Crystal; Symmetry; Functional; Remark; Magnetization M [μB/atom]
La5Hg2; C2/c, no. 15; DFT (r2SCAN); -; 0.0
Ho4Mn3RuSi4; Pm; DFT (r2SCAN); 4f moments left out; 0.0
Ag25Bi3O18; P-3; r2SCAN+rVV10; -; 0.0
wurtzite CdSe; P63mc; r2SCAN+rVV10; -; 0.0
Rb2KFeF6; Fm-3m, no. 225; r2SCAN+U; the magnetic order is undecided; 0.5
RaY2NiO5; Immm; DFT (r2SCAN); -; 0.0
Ag2BeSnS4; I-42m, no. 121; r2SCAN+rVV10; -; 0.0
Ca2Sc2Sn2O; I4/mmm, no. 139; r2SCAN+rVV10; -; 0.0
GdTiSbO6; P312, no. 149; r2SCAN+U; the magnetic order is undecided; 0.8
β-NaFeO2-type MgSiN2; -; DFT (r2SCAN); -; 0.0
BaAu4Ga4; P42/nmc, no. 137; DFT (r2SCAN); -; 0.0
Li3Sr3Zn; Imm2, no. 44; DFT (r2SCAN); -; 0.0